Task: estimate the r2SCAN result for YPdSn₂ (space group P4/nmm).
Answer: DOS at the Fermi level (SOC included) 0.29 per eV per atom

Task: estimate the r2SCAN result for TaV₅Rh₂ (space group P4̄m2).
Answer: DOS at the Fermi level (SOC included) 0.53 per eV per atom and atomisation energy per atom including spin-orbit effects 5.49 eV/atom

Task: estimate the r2SCAN result for Ti10Sn3Sb3 (space group P-62m).
Answer: DOS at the Fermi level (SOC included) 0.53 per eV per atom

Task: estimate the r2SCAN result for ScIrPtZn (space group F-43m).
Answer: DOS at the Fermi level (SOC included) 0.23 per eV per atom and atomisation energy per atom including spin-orbit effects 5.07 eV/atom

Task: estimate the r2SCAN+rVV10 result for CuSn3As4 (space group Pmn21).
Answer: DOS at the Fermi level (SOC included) 0.28 per eV per atom

Q: What does r2SCAN give for Y₅In₂Bi (space group I4/mcm)?
A: The DOS at the Fermi level (SOC included) is 0.69 per eV per atom.

Task: estimate the r2SCAN result for ordered Sc₂SbTe₀.₅Se₀.₅ (space group P2/m).
Answer: DOS at the Fermi level (SOC included) 0.50 per eV per atom

Task: estimate the r2SCAN result for V₆WMo₅ (space group Immm).
Answer: DOS at the Fermi level (SOC included) 0.66 per eV per atom

Q: What does r2SCAN give for Ba₆IrAu₂ (space group Pnnm)?
A: The DOS at the Fermi level (SOC included) is 0.57 per eV per atom.

Task: estimate the r2SCAN+U+rVV10 result for TlVF₂ (space group R3̄m).
Answer: DOS at the Fermi level (SOC included) 0.19 per eV per atom

Task: estimate the r2SCAN result for HfCuGaGe (space group P4/nmm).
Answer: DOS at the Fermi level (SOC included) 0.42 per eV per atom

Task: estimate the r2SCAN result for Sr₃Ca₄Sn₃N₂ (space group Cmmm).
Answer: DOS at the Fermi level (SOC included) 0.14 per eV per atom

Q: What does r2SCAN give for V₃Sb₄ (space group C2/m)?
A: The DOS at the Fermi level (SOC included) is 0.20 per eV per atom.

Q: What does r2SCAN give for Ti₂PtCuGa₂ (space group P6̄m2)?
A: The DOS at the Fermi level (SOC included) is 0.42 per eV per atom.

Task: estimate the r2SCAN result for TaAlGe (space group C2/c).
Answer: DOS at the Fermi level (SOC included) 0.29 per eV per atom

Task: estimate the r2SCAN result for W₃CrB₄ (space group Imm2).
Answer: DOS at the Fermi level (SOC included) 0.27 per eV per atom and atomisation energy per atom including spin-orbit effects 6.76 eV/atom

Q: What does r2SCAN give for Sc4Pd3Pt2 (space group C2/m)?
A: The DOS at the Fermi level (SOC included) is 0.50 per eV per atom.

Task: estimate the r2SCAN result for Y₃RhPt₂Al₂Sn (space group Amm2).
Answer: DOS at the Fermi level (SOC included) 0.66 per eV per atom

Q: What does r2SCAN+rVV10 give for Sr8Au2N (space group C2/m)?
A: The DOS at the Fermi level (SOC included) is 0.63 per eV per atom.

Q: What does r2SCAN give for ordered Zr₀.₅Ti₀.₅Pt₃ (space group P4/mmm)?
A: The DOS at the Fermi level (SOC included) is 0.17 per eV per atom and the atomisation energy per atom including spin-orbit effects is 6.12 eV/atom.

Task: estimate the r2SCAN result for Mg5Au2Zn (space group Pbam).
Answer: DOS at the Fermi level (SOC included) 0.29 per eV per atom

Task: estimate the r2SCAN result for Sc5Au4Zn (space group P4/mmm).
Answer: DOS at the Fermi level (SOC included) 0.62 per eV per atom

Q: What does r2SCAN give for La₂Ni₄Ge₃Sb (space group P4mm)?
A: The DOS at the Fermi level (SOC included) is 0.68 per eV per atom.

Task: estimate the r2SCAN+rVV10 result for Ba₃Ag₄Bi₄ (space group Immm).
Answer: DOS at the Fermi level (SOC included) 0.17 per eV per atom

Q: What does r2SCAN+rVV10 give for CrTi₂Te₆ (space group C2/m)?
A: The DOS at the Fermi level (SOC included) is 0.24 per eV per atom.

Task: estimate the r2SCAN+rVV10 result for Y₆MnTe₂ (space group P6̄2m).
Answer: DOS at the Fermi level (SOC included) 0.56 per eV per atom

Task: estimate the r2SCAN result for Fe₂Pt (space group P6₃/mmc).
Answer: DOS at the Fermi level (SOC included) 0.58 per eV per atom and atomisation energy per atom including spin-orbit effects 4.91 eV/atom

Q: What does r2SCAN give for Hf₄ZrMo (space group C2/m)?
A: The DOS at the Fermi level (SOC included) is 1.09 per eV per atom.

Q: What does r2SCAN+rVV10 give for LaYAsTe (space group R3m)?
A: The DOS at the Fermi level (SOC included) is 0.41 per eV per atom.

Q: What does r2SCAN give for Ni7Pt5 (space group C2/m)?
A: The DOS at the Fermi level (SOC included) is 0.89 per eV per atom and the atomisation energy per atom including spin-orbit effects is 4.87 eV/atom.

Task: estimate the r2SCAN result for Mn₂Ni₉Ir (space group P4/mmm).
Answer: DOS at the Fermi level (SOC included) 0.64 per eV per atom and atomisation energy per atom including spin-orbit effects 4.63 eV/atom

Task: estimate the r2SCAN result for Mg₃Pt₂Sn (space group Pmc2₁).
Answer: DOS at the Fermi level (SOC included) 0.36 per eV per atom